Q: What does DFT (r2SCAN) give for Sn6Hf5Sc5 in Amm2?
A: The electrons per atom (filled shells, Sn 5p) is 3.2 and the band centre from the Fermi level (filled shells, Sn 5p) is -2.79 eV.